Within optB88-vdW//rev-vdW-DF2, the reaction NiCp(NO)(g) + 4 SiHCl3(g) + 4 H2(g) → NiSi(s) + CpH(g) + 3 SiCl2(g) + 6 HCl(g) + NH3(g) + H2O(g) (remark: this method missed its lab check, putting depositions too far uphill) is found to have an electronic energy change of the reaction, ΔE of 5.04 eV, a ΔG at 200 °C with each gas at 1 bar of 2.79 eV, a ΔG at 300 °C with each gas at 1 bar of 2.26 eV and a ΔG at 400 °C with each gas at 1 bar of 1.74 eV.
Within r2SCAN+rVV10//rev-vdW-DF2, the reaction 1/3 [CuCl]3(g) → Cu(s) + 1/2 Cl2(g) (remark: this method missed its lab check, putting depositions too far uphill) is found to have an electronic energy change of the reaction, ΔE of 0.62 eV, a ΔG at 200 °C with each gas at 1 bar of 0.58 eV, a ΔG at 300 °C with each gas at 1 bar of 0.58 eV and a ΔG at 400 °C with each gas at 1 bar of 0.57 eV.
Within rev-vdW-DF2, the reaction Ir(C2H4)2Cp(g) + 23/2 H2(g) → Ir(s) + 9 CH4(g) (remark: this method missed its lab check, putting depositions too far uphill) is found to have an electronic energy change of the reaction, ΔE of -10.79 eV, a ΔG at 200 °C with each gas at 1 bar of -7.52 eV, a ΔG at 300 °C with each gas at 1 bar of -7.19 eV and a ΔG at 400 °C with each gas at 1 bar of -6.82 eV.
Within optB88-vdW//rev-vdW-DF2, the reaction MoO2Cl2(g) + 3 CH3CH2OH(g) → Mo(s) + 3 CH3CHO(g) + 2 HCl(g) + 2 H2O(g) (remark: this method missed its lab check, putting depositions too far uphill) is found to have an electronic energy change of the reaction, ΔE of 3.36 eV, a ΔG at 200 °C with each gas at 1 bar of 0.85 eV, a ΔG at 300 °C with each gas at 1 bar of 0.42 eV and a ΔG at 400 °C with each gas at 1 bar of -0.02 eV.
Within rev-vdW-DF2, the reaction RuCl2(CO)3(g) + 2 SiH(CH3)3(g) → Ru(s) + 2 SiCl(CH3)3(g) + 3 CO(g) + H2(g) (remark: this method missed its lab check, putting depositions too far uphill) is found to have an electronic energy change of the reaction, ΔE of 0.17 eV, a ΔG at 200 °C with each gas at 1 bar of -1.85 eV, a ΔG at 300 °C with each gas at 1 bar of -2.23 eV and a ΔG at 400 °C with each gas at 1 bar of -2.60 eV.
the reaction Sc(Me-amd)Cp2(g) + 4 Al(CH3)3(g) → Al3Sc(s) + AlCp(g) + CpH(g) + CH3NCCH2(g) + 6 C2H4(g) + HCN(g) + 7 H2(g) (Me-amd: N,N'-dimethylacetamidinate) was studied in optB88-vdW//rev-vdW-DF2 (remark: this method missed its lab check, putting depositions too far uphill), where its electronic energy change of the reaction, ΔE equals 13.18 eV, its ΔG at 200 °C with each gas at 1 bar equals 5.19 eV, its ΔG at 300 °C with each gas at 1 bar equals 3.82 eV and its ΔG at 400 °C with each gas at 1 bar equals 2.46 eV.
the reaction 6 AlH3(N(CH3)3)(g) + RhF6(g) → Rh(s) + 6 AlF(g) + 6 N(CH3)3(g) + 9 H2(g) was studied in r2SCAN+rVV10//rev-vdW-DF2 (remark: this method missed its lab check, putting depositions too far uphill), where its electronic energy change of the reaction, ΔE equals -4.38 eV, its ΔG at 200 °C with each gas at 1 bar equals -13.95 eV, its ΔG at 300 °C with each gas at 1 bar equals -15.81 eV and its ΔG at 400 °C with each gas at 1 bar equals -17.67 eV.
the reaction Ti(N(CH3)2)3Cp(g) + Al(C2H5)3(g) → TiAl(s) + 7 C2H4(g) + 3 HCN(g) + 7/2 H2(g) was studied in r2SCAN+rVV10//rev-vdW-DF2 (remark: this method missed its lab check, putting depositions too far uphill), where its electronic energy change of the reaction, ΔE equals 12.61 eV, its ΔG at 200 °C with each gas at 1 bar equals 3.33 eV, its ΔG at 300 °C with each gas at 1 bar equals 1.67 eV and its ΔG at 400 °C with each gas at 1 bar equals 0.03 eV.